Simulation summary

r²SCAN run on Mn2CaSi2C (P4/mmm) finished: elastic tensor component C66 = 47.2 GPa
r2SCAN+U+rVV10 run on Ni(CO3)(O2) (P1) finished: elastic tensor component C24 = -1.0 GPa, elastic tensor component C25 = -1.0 GPa, elastic tensor component C26 = -12.6 GPa, elastic tensor component C34 = -2.5 GPa, elastic tensor component C35 = 0.4 GPa, elastic tensor component C36 = -0.9 GPa
r2SCAN+U run on CrVO4 (C2/m) finished: elastic tensor component C22 = 392 GPa
r²SCAN run on Er3Cu4Sn4 (C2/m) finished: elastic tensor component C46 = -0.3 GPa
r2SCAN+rVV10 run on niobium ditelluride (P6_3/mmc) finished: elastic tensor component C33 = 33.0 GPa
r²SCAN run on GaFe4Ti3 (P4/mmm) finished: elastic tensor component C33 = 169 GPa
r²SCAN run on Mn2Ni3IrGa2 (P-4m2) finished: elastic tensor component C66 = 16.1 GPa
r²SCAN run on MnMo2B2 (Immm) finished: elastic tensor component C44 = 94.4 GPa